r²SCAN+rVV10 run on a free-standing (101) film of 6 cation layers cut from tetragonal (P42/nmc) ZrO2, indexed on a 3.6 × 3.6 × 5.2 Å cell, bare, doped with 1 Sn for Zr per 45 Å² cell, dopants in the outermost cation layer (remark: not checked against measurements) finished: site-averaged tin effective coordination number = 4.5, ⟨d_bond⟩ of Sn = 2.050 Å, average Bader effective charge of Sn = 2.45 e, average change in bond vectors far from the dopants = 0.02 Å